Q: What does transition-state theory on r2SCAN+rVV10 (no better than guessing on published processes) give for the initial uptake of Si2H6 with no inhibitor on bare Si(100), with buckled dimers (p(2×2)) versus methylated amorphous SiO2 (a model of SiOCH), with 2.8 Si-CH3 and 1.4 OH per nm² (gas-phase precursor at a pressure of 10 Pa) (remark: this method missed its lab check on sticking probabilities; first steps on ideal surfaces, not a film's selectivity; one patch of a glass that a learned potential made; the slab may have a lower form; this approach missed its lab check on selectivity)?
A: The log10 R_uptake(bare Si) − log10 R_uptake(SiOCH) at 400 °C is 11.5.